Simulation summary

With rev-vdW-DF2, we obtain for Hf(NH2)CpCl3 adsorbed on Hf/N-terminated HfN(100) a d_Hf–N of the adsorbed species of 2.20 Å.